Compound; System; Theory; Remark; Initial-state O 1s binding-energy shift (relative to its element's mean in the defect-free film) [eV]; Initial-state O 1s binding-energy shift (relative to the same atom without the defect) [eV]
low-density amorphous InGaZnO4 (5.24 g/cm³); "O atom (neighbours Zn at 1.82 Å (which has 3 O), Ga at 1.88 Å (4 O), Zn at 1.90 Å (4 O); 2.99 Å from the defect) at an O vacancy (charge 0; the missing O was bonded to 2 Ga and 1 Zn; nearest metals Ga at 1.6 Å, Ga at 1.7 Å, Zn at 2.6 Å, Ga at 3.3 Å and Zn at 3.5 Å)"; r2SCAN; "not checked against measurements; a learned potential made the glass; with the core hole its sign may differ"; 0.41; 0.43